Computed values

Calculations on Rb$_2$PbZrSe$_4$ (No. 10) with HSE06 yield a computed smallest valence-to-conduction band separation at the same k-point of 1.14 eV, a computed SOC-corrected band gap of 0.93 eV and a computed lowest direct energy gap with spin–orbit effects of 1.09 eV.
With HSE06, we obtain for Cs$_2$Sn(PO$_4$)$_2$ (No. 147) a computed smallest valence-to-conduction band separation at the same k-point of 5.75 eV, a computed SOC-corrected band gap of 5.73 eV and a computed lowest direct energy gap with spin–orbit effects of 5.73 eV.
Calculations on BiMnAlO$_5$ (No. 55) with HSE06 yield a computed smallest valence-to-conduction band separation at the same k-point of 2.19 eV and a computed SOC-corrected band gap of 2.11 eV.
With HSE06, we obtain for BaSn$_4$Te$_5$ (No. 71) a computed smallest valence-to-conduction band separation at the same k-point of 0.81 eV, a computed SOC-corrected band gap of 0.60 eV and a computed lowest direct energy gap with spin–orbit effects of 0.60 eV.